Computed values

| Formula | Space group | Case | Theory | Binding energy of an extra hydrogen atom to the host lattice [eV] | ΔV_rel(H_i) [Å³] | net cell magnetic moment change ΔM for one added H atom [Bohr magnetons] |
|---|---|---|---|---|---|---|
| BaAl₃ | I4̄m2 | H interstitial (Hᵢ) | r²SCAN | 0.62 | -1.0 | -0.35 |